Q: What does r²SCAN give for CuSeO₄ [No. 62]?
A: The rms displacement u_rms of Cu along [100] at T = 298 K is 0.092 Å, the rms vibrational amplitude of Cu in the b direction at 298 K is 0.089 Å, the r.m.s. amplitude of thermal vibration of Cu along the c-axis at T = 298 K is 0.105 Å, the rms displacement u_rms of Se along [100] at T = 298 K is 0.072 Å, the rms vibrational amplitude of Se in the b direction at 298 K is 0.083 Å and the r.m.s. amplitude of thermal vibration of Se along the c-axis at T = 298 K is 0.081 Å.

Task: estimate the r²SCAN result for Sr₂GeO₄ [No. 14].
Answer: rms displacement u_rms of O along [100] at T = 298 K 0.104 Å, rms vibrational amplitude of O in the b direction at 298 K 0.099 Å and r.m.s. amplitude of thermal vibration of O along the c-axis at T = 298 K 0.108 Å

Task: estimate the r²SCAN result for Cu2ZnSiSe3S [Cm].
Answer: rms displacement u_rms of S along [100] at T = 298 K 0.093 Å, rms vibrational amplitude of S in the b direction at 298 K 0.098 Å and r.m.s. amplitude of thermal vibration of S along the c-axis at T = 298 K 0.089 Å

Task: estimate the r²SCAN result for Ca₂PF [No. 59].
Answer: rms displacement u_rms of Ca along [100] at T = 298 K 0.094 Å, rms vibrational amplitude of Ca in the b direction at 298 K 0.090 Å, r.m.s. amplitude of thermal vibration of Ca along the c-axis at T = 298 K 0.093 Å, rms displacement u_rms of P along [100] at T = 298 K 0.082 Å, rms vibrational amplitude of P in the b direction at 298 K 0.094 Å and r.m.s. amplitude of thermal vibration of P along the c-axis at T = 298 K 0.093 Å